Formula  Space group  System  Theory  Remark  Result  measured
Mg2Pd2Pt4B  I4/mmm  -  r2SCAN  -  volume 15 Å³/atom  -
(110)-oriented MoIr2Al surface  P4/mmm  6.0 Å film  MS-PBEl  -  computed band gap 0.0 eV  -
W2Mo2STe7  P1  neutral native Mo interstitial (Mo_{i}), 24-atom cell  rVV10  doubtful: it relaxed to a cell whose proportions differ from the given one's by over 8%  net spin moment of the cell 0.889 μB; largest spin moment on one atom 0.474 μB  -
CsRbK2OI2  I4mm  neutral vacant Rb site (Va_{Rb}), 35-atom cell  r2SCAN  -  mean outward shift of the defect site's first shell of neighbours 0.391 Å; largest shift of a host atom 0.391 Å  -
TaMoCuAl8  Cm  neutral Mo on the Al site (Mo_{Al}) (next to 7 Al, 3 Cu and 2 Mo), 33-atom cell  HISS  -  density of states within about 0.4 eV of the Fermi level 0.220 states/eV per atom  -
scandium oxyiodide (ScOI)  C2/m  nanosheet, 1 layer  rVV10  -  electron affinity 4.0 eV  -
In3Ga4P6As  Cm  neutral vacant In site (Va_{In}) (site 2 of 3), 28-atom cell  PBEsol  -  computed widest gap near the Fermi level 0.771 eV; computed gap between filled and empty levels 0.000 eV  -
Ta2MoAlN2  P21/m  Zr substituting for Ta (Zr_{Ta}) (site 1 of 2), 1 in 8  HISS  -  density of states within about 0.4 eV of the Fermi level 0.233 states/eV per atom  -
AlGa3S6  Cm  -  vdW-DF2  -  computed band gap 2.0 eV  -
Ba2Au4SiGeS4Se4  P2  -  HSE06  -  computed band gap 1.7 eV  -
alpha-gallium(III) oxide  -  -  MACE-MPA-0 (machine-learned potential)  -  formation energy -2.0 eV/atom  Ga2O3 (β, monoclinic, C2/m): formation enthalpy -1089.1 kJ/mol
(100)-oriented BaCu2HfSe4 surface  I222  12.6 Å film  LDA  -  ionization energy 5.4 eV  -
H2CoSO5  C2/c  N substituting for O (N_{O}) (next to 1 H and 1 S), 10% N  HSE06  doubtful: the run may have ended in a false, metastable or unconverged electronic or spin state  computed widest gap near the Fermi level 1.961 eV; computed gap between filled and empty levels 0.972 eV; net spin moment of the cell 5 μB; largest spin moment on one atom 2.694 μB  -
V2AgO6  P-1  neutral V-on-Ag antisite, 36-atom cell, from the pure elements  MS1  doubtful: it includes the strain energy of another functional's geometry  formation energy -6.1 eV  -
(001)-oriented TiMoSi surface  Pnma  12.0 Å film  PET-OMAD-S (machine-learned potential)  -  surface energy 2.5 J/m2  -
Ge3C2  Imm2  neutral vacant C site (Va_{C}) (site 2 of 2), 30-atom cell, Ge-rich  LDA  doubtful: it includes the strain energy of another functional's geometry  formation energy 2.5 eV  -
Pt2Pd13  P-1  neutral vacant Pd site (Va_{Pd}) (site 6 of 7), 30-atom cell, Pd-rich  mBEEF  doubtful: it includes the strain energy of another functional's geometry  formation energy 1.1 eV  -
Ag2RhCl6  R-3  neutral Cl vacancy, 36-atom cell  r²SCAN+D3(BJ)  -  largest shift of a host atom 0.359 Å  -
BiGaO3  Pmc21  Ge substituting for Bi (Ge_{Bi}), 1 in 6  LDA  -  net spin moment of the cell 0.976 μB; largest spin moment on one atom 0.528 μB  -
Li4SrBi2  R-3m  (11-20) surface, 11.9 Å film  HSE06  -  ionization energy 4.2 eV  -
(11-20)-oriented V3Mo2 surface  R-3m  4.2 Å film  HISS  -  work function 4.5 eV  -
Mn4Al4SiGe3  I4mm  -  PBEsol  -  volume 14 Å³/atom  -
InCrS3  Cmc21  nanosheet, 1 layer  HSE06  -  computed band gap 2.2 eV  -
Sc4SeS3  Cmmm  neutral S-on-Se antisite, 32-atom cell  PBEsol  -  density of states within about 0.4 eV of the Fermi level 0.496 states/eV per atom  -